diamond-cubic Ge, S_Ge-Si_Ge associate, at the measured lattice, charge +1, spin 1/2, about Cs symmetry, nucleus: Ge with 4 Ge at 2.44 to 2.45 Å, 6.09 Å from the atom with the most spin, mean of 2 alike | DFT-HSE06 (remark: the isotropic part lacks core polarization) | principal HFCC A(⁷³Ge), smallest in magnitude: -10.4 MHz | intermediate-magnitude principal value of the ⁷³Ge hyperfine tensor: -10.6 MHz | principal component of A(⁷³Ge) with the largest absolute value: -13.9 MHz